Compound, Space group, System, Theory, Remark, Result, measured
FeNaCs2Cl6, No. 139, "substitutional Se on the Cl site, substitution level 1/18", PBEsol, -, total magnetization of the cell 14 μ_B; maximum atom-resolved spin moment 3.894 μ_B, -
Tl2Se5, C2/m, "(110) surface, 12.3 Å film", BEEF-vdW, -, electron affinity (EA) 3.5 eV, -
(0 0 1)-oriented beta-PbO2 surface, -, 8.5 Å slab, HSE06, -, theoretical energy band gap 1.0 eV, "bulk PbO2 (β, P42/mnm): optical gap = 1.7 eV"
RuSc2LiO6, No. 14, "neutral Li antisite on the Ru site, 40-atom supercell, elemental reference states", PBEsol, not the ground state, defect formation energy 2.2 eV, -
Hg3Cs2Ge2S8, No. 2, "neutral Ge monovacancy, 30 atoms per supercell", PBEsol, -, mean outward relaxation of the nearest neighbours around the defect -0.386 Å; maximum atomic displacement in the host lattice 1.623 Å, -
Ta5W, Cmmm, "(010) surface, 13.8 Å film", r2SCAN+SOC, -, work function φ 4.9 eV, -
TiRuIrAl, F-43m, "(110) surface, 12.8 Å film", PBEsol, -, theoretical energy band gap 0.0 eV, -
W, No. 223, "substitutional Pd impurity (12-fold site), substitution level 1/32", PET-OMat-S (machine-learned potential), -, substitution energy E_sub 0.4 eV, -
Ni5GeS2, I4/mmm, -, r2SCAN+rVV10, -, unit-cell parameter a 3.532 Å; unit-cell parameter c 17.07 Å, -
Zn2AuRu, No. 123, "neutral Ru antisite on the Au site, 32 atoms per supercell", r²SCAN, -, density of states within about 0.4 eV of the Fermi energy 0.594 states/eV per atom, -
SbS, No. 164, "neutral Sb monovacancy (site 1 of 3), 36 atoms per supercell", r2SCAN+D3(BJ), -, mean outward relaxation of the nearest neighbours around the defect 0.069 Å; maximum atomic displacement in the host lattice 0.475 Å, -
(1 0 0)-oriented Cd5S2Se3 surface, No. 119, 8.5 Å slab, r2SCAN+D3(BJ), -, electron affinity (EA) 4.2 eV, -
MgTe, R-3m, -, evGW0@r2SCAN, -, theoretical energy band gap 3.4 eV, MgTe (phase not stated): band gap = 3.49 eV
BiIn2SbTe4, No. 10, "substitutional Se on the Te site (next to 2 Bi, 3 In and 1 Sb), substitution level 1/16", r²SCAN, "doubtful: the cells may differ in a second way, such as a distortion that only some of them made, so their differences needn't come from the stated change", unit-cell parameter a 7.857 Å; cell parameter along the b axis 4.495 Å; unit-cell parameter c 7.876 Å; mean distance between the dopant and its 6 nearest neighbours 3.128 Å; lattice volume change on a per-atom basis -0.580 %, -
MnZnY2O6, No. 12, "substitutional vanadium on the Mn site, substitution level 1/4", r2SCAN+rVV10, -, total magnetization of the cell 10 μ_B; maximum atom-resolved spin moment 2.626 μ_B, -
PBr5, No. 57, "neutral Br monovacancy (site 1 of 4), 48 atoms per supercell", LDA, -, total magnetization of the cell 1 μ_B; maximum atom-resolved spin moment 0.302 μ_B, -